According to r2SCAN, a (001) slab of V₈Mo₄Cr (C2/m) (9.1 Å thin film) has a surface formation energy of 3.2 J/m2.
At the MACE-MPA-0 (machine-learned potential) level, the (100) surface of Ga4P3Sb (I-42m) (8.4 Å film) (remark: doubtful: the cells may differ in a second way, such as a distortion that only some of them made, so their differences needn't come from the stated change) shows a surface formation energy of 0.9 J/m2.
According to PET-OMat-S (machine-learned potential), the (11-20) surface of RbMgCrBr6 (P312) (6.6 Å film) has a surface formation energy of 0.1 J/m2.
At the MS0 level, DyNi₂P₂ (I4/mmm) shows a total magnetic moment per atom of 1.0 μ_B/atom.
According to N12, a neutral Zn interstitial in Y2ScZn (P4mm) (32-atom cell, from the pure elements) (remark: doubtful: it includes the strain energy of another functional's geometry) has a ΔEf of 0.9 eV.
According to r2SCAN, an O substitutional on S (next to 1 Mn and 2 Nb) in a sheet of NbMn₂S₆ (substituted fraction x = 1/18) has an electronic density of states near the Fermi level (within about 0.4 eV) of 0.283 states/eV per atom, a near-EF spin polarization of -34.96 % and a highest spin moment of any atom of 2.970 μB.
At the PET-OMAD-S (machine-learned potential) level, the neutral Se vacancy in 2H-NbSe₂ (24-atom host supercell, Se-rich regime) (remark: doubtful: it includes the strain energy of another functional's geometry) shows a ΔEf of 2.8 eV.
At the r2SCAN level, a Ge substitutional on Sb (site 4 of 6) in a sheet of Sb₂SSeTe (substituted fraction x = 1/18) (remark: doubtful: the cells may differ in a second way, such as a distortion that only some of them made, so their differences needn't come from the stated change) shows a work function of 5.7 eV.